Computed values

At the rev-vdW-DF2 level, the band of the C-C stretch of CH3 bonded to C (mixed with the N-C stretch of CH3 bonded to N; one mode per cell) at the reacting site after the step O-H* + Hf(NEtMe)4 → O-Hf(NEtMe)3* + HNEtMe on amorphous SiO2 with 4.1 OH per nm² (1.5 nm² cell) (remark: one small patch, and a learned potential made the glass; the product may have lower forms) shows a bond length averaged over the stretching bonds of 1.523 Å. At the rev-vdW-DF2 level, the band of the Si-H stretch of SiH bonded to Ge and two Si (one mode per cell) at the reacting site after the step GeH4(g) → GeH3* + H* (at the two atoms of one dimer (bare Si and bare Ge)) on Si (001) (2×1 phase, H-capped elsewhere) (cell covering 2.4 square nanometres) (remark: the product may have lower forms) shows a bond length averaged over the stretching bonds of 1.506 Å. According to r2SCAN+rVV10, the band of the Hf-O stretch of OH bonded to Hf (one mode per cell) at the reacting site before the step O-H* + WF6 → O-WF5* + HF on hydroxylated monoclinic HfO2(-111), with 2.3 terminal OH and 2.3 bridging OH per nm² (1.3 nm² cell) has a bond length averaged over the stretching bonds of 2.037 Å and an axial component of the bond's Cartesian interatomic force constant of 12.6 eV/Å². According to rev-vdW-DF2, the band of the Si-F stretch of F bonded to Si (the lower in wavenumber of 2 such; 4 modes per cell) on amorphous Si3N4 with 4.3 F and 4.3 NH per nm² (1.2 nm² cell) (remark: one small patch, and a learned potential made the glass) has a bond length averaged over the stretching bonds of 1.614 Å.